PBE+D3(BJ) gives Mg<sub>Ga</sub> in triclinic GaAl<sub>3</sub>As<sub>4</sub> in P1 (substitution level 1/4) (remark: doubtful: it includes the strain energy of another functional's geometry) a substitution energy of 0.7 eV.
DFT-PBE gives V<sub>Sn</sub><sup>0</sup> (site 1 of 2) in rhombohedral LiSbSn<sub>2</sub>O<sub>6</sub> in R3 (30-atom supercell) (remark: doubtful) a M<sub>tot</sub> per cell of 0.125 μ_B and a largest on-site spin moment of 0.033 μ_B.